{"compound": "a parallel bilayer of MoSe2 in AbA BcB stacking", "system": "under a vertical pressure of 2 GPa, sites lettered from the bottom, anions in capitals", "method": "rev-vdW-DF2 with spin-orbit coupling", "remark": "not checked against measurements", "VB splitting at K (top two bands) [meV]": 90, "interlayer electrostatic potential difference (top minus bottom, averaged over each layer's atoms) [mV]": -75.2}
{"compound": "AbA BcB-stacked MoS2 bilayer at 0° twist", "system": "in-plane lattice strained -1% along both axes, site letters run upward, cations lowercase and anions uppercase", "method": "rev-vdW-DF2 with spin-orbit coupling", "remark": "not checked against measurements", "VB splitting at K (top two bands) [meV]": 64, "interlayer electrostatic potential difference (top minus bottom, averaged over each layer's atoms) [mV]": -56.9}
{"compound": "two-layer H-MoTe2 slab with parallel orientation and AbA-BcB stacking order", "system": "in-plane lattice strained -1% along both axes, site letters run upward, cations lowercase and anions uppercase", "method": "rev-vdW-DF2 with spin-orbit coupling", "remark": "not checked against measurements", "VB splitting at K (top two bands) [meV]": 65, "interlayer electrostatic potential difference (top minus bottom, averaged over each layer's atoms) [mV]": -50.0}
{"compound": "AbA BcB-stacked WS2 bilayer at 0° twist", "system": "P = 4 GPa along the layer normal, ABC notation starting at the bottom, uppercase for anion sites", "method": "HSE06 on r2SCAN+rVV10 geometries", "remark": "not checked against measurements", "VB splitting at K (top two bands) [meV]": 115, "interlayer electrostatic potential difference (top minus bottom, averaged over each layer's atoms) [mV]": -97.3}